DFT results

bare Ir(111), surface Ir atom (bonded to 9 Ir, and to C and Co of the adsorbate; 0.1 Å above the adsorbate-free surface's top heavy atom; one of 3 alike) beside intact adsorbed dicobalt hexacarbonyl tert-butylacetylene, coverage 0.63 per nm² by RPBE ΔSCF on r²SCAN+rVV10 geometries (remark: its lab check passed, but had no case like this; partly dissociated, with a bond stretched by over 18%; at best metastable, as a reacted form is lower) → Ir 4f7/2 core-level binding energy (CLBE, Fermi-level reference, aligned to one measured peak) 60.69 eV, Ir 4f7/2 CLS relative to the substrate component -0.12 eV